{"compound": "surface reaction TiF4(ads) + SiCl3(ads) → TiF3(ads) + SiCl3F(ads) on Si/Ti-terminated Ti5Si3(0001)", "method": "r²SCAN+rVV10//rev-vdW-DF2", "remark": "the same calculation in rev-vdW-DF2 missed its lab check; run without spin, with rev-vdW-DF2's change with spin added; the program warned about an electronic state; the barrier may be too low, as DFT didn't follow the whole path; a much lower path may exist", "activation barrier from the separately adsorbed reactants [eV]": 1.62}
{"compound": "additional tin atom in the amorphous Ti38B25N37 matrix", "system": "geometry-optimized from the largest cavities, site average", "method": "PBEsol on r²SCAN geometries", "remark": "not checked against measurements; a learned potential made the glass", "solution energy (against bulk Sn) [eV]": 1.34}
{"compound": "an extra Pd atom in amorphous TaC", "system": "relaxed from the largest voids, mean over sites", "method": "PBEsol on r²SCAN geometries", "remark": "the same calculation in r2SCAN missed its lab check; a learned potential made the glass; the glass settled further at some sites; some hops end in hardly any well; single hops understate the barrier to diffusion", "barrier of the easiest single hop [eV]": 1.79, "solution energy at the easiest hop's saddle (against bulk Pd) [eV]": 0.99}
{"compound": "C2H6* → 2 CH3* on Ir(100)", "method": "harmonic transition-state theory on r²SCAN+rVV10//rev-vdW-DF2", "remark": "the same calculation in rev-vdW-DF2 missed its lab check on barriers; only an estimate, as no saddle converged", "log10 of the forward rate constant in s⁻¹ (200 °C)": -2.3, "log10 of the forward rate constant in s⁻¹ (300 °C)": 0.1, "log10 of the forward rate constant in s⁻¹ (400 °C)": 1.9, "log10 of the backward rate constant in s⁻¹ (300 °C, per site at unit coverages)": -3.2, "log10 of the reaction probability per collision from the gas (300 °C)": -10.5}
{"compound": "GaF3(01-12) at its fivefold site", "system": "reaction Ga(dmae)* + F* + Hdmae(g) → Ga(dmae)2* + HF(g) (dmae = 2-dimethylaminoethoxide) at a top Ga atom (originally bonded to 5 F), 2.01 nm² cell", "method": "ωB97M-V//r²SCAN+rVV10", "remark": "not checked against measurements; a state may be metastable", "reaction energy of the ligand's uptake [eV]": -1.14}
{"compound": "GaN (gallium nitride)", "system": "complex of gallium-site calcium and gallium-site lithium (Ca_Ga–Li_Ga), charge -2, spin 1/2, about Cs symmetry, nucleus: Ga with 4 N at 1.92 to 1.96 Å, 4.65 Å from the atom with the most spin, mean of 2 alike", "method": "DD-PBE0 on HSE06 geometries", "remark": "the isotropic part lacks core polarization", "isotropic ⁶⁹Ga hyperfine coupling a [MHz]": 2.20, "axial ⁶⁹Ga hyperfine coupling b (A∥ = a + 2b) [MHz]": 1.80}
{"compound": "WOF4* dissociation into WF4* and O* on the Si-terminated (112) surface of tetragonal WSi2 with 18.5 preadsorbed W atoms per nm²", "system": "A = 1.24 nm²", "method": "r²SCAN+rVV10//rev-vdW-DF2", "remark": "the same calculation in rev-vdW-DF2 missed its lab check on clean surfaces' barriers; an adsorbed state may be short-lived; it may split as it lands; the barrier may be too high, as the path starts above the reactants' lowest state; the surface itself rearranges; the layer is metastable; further bonds break past the saddle", "activation barrier from the adsorbed reactant [eV]": 1.06}
{"compound": "Zn/Rh(111) (single adatom, B step, triangular microfacet)", "method": "DFT (PBEsol)", "distance to the nearest Rh atom (at the step's foot) [Å]": 2.50, "Bader charge (at the step's foot) [e]": 0.33, "magnitude of its Hirshfeld spin moment (at the step's foot) [μB]": 0.00}